First-principles data

MgCaLiNaBr6 (R3) by OFR2 (remark: doubtful: it includes the strain energy of another functional's geometry) -> excess enthalpy over a mechanical mixture of R3 Li2CaMgBr6 and R3 Na2CaMgBr6 7.332 meV/atom